amorphous InGaZnO4, O atom (bonded to 3 In and 1 Ga; 2.71 Å from the defect) at an O vacancy holding one H (charge -1; as H on metal; the missing O was bonded to 3 In and 1 Ga; nearest metals In at 1.6 Å, In at 1.8 Å, In at 2.2 Å, Zn at 3.5 Å and Ga at 3.6 Å) by r²SCAN (remark: not checked against measurements; a learned potential made the glass; metals trap two of the electrons, and in HSE06 such forms are almost never as stable as charge +1; without the cell's charged background, about 0.2 eV higher per unit of positive charge; with the core hole its sign may differ) => initial-state ΔBE(O 1s) vs. the O mean in the defect-free film -0.34 eV, initial-state oxygen 1s core-electron binding energy minus that of the same atom without the defect 0.22 eV